First-principles data

A Ge atom (bonded to 3 Si at 2.37 to 2.41 Å and 1 Ge at 2.44 Å; 3.8 Å from the defect's centre; 4.9 Å into the Si0.5Ge0.5 from the interface) at a Ge vacancy (charge -1; spin moment 1 μB; 2.1 Å into the Si0.5Ge0.5 from the interface) in a stack of coherent Si0.5Ge0.5/Si(001) heterostructure with Si0.5Ge0.5 strained to the substrate was studied in hybrid DFT (HSE06) (remark: one small model of the interface), where its ground-state IAO charge of Ge equals -0.08 e.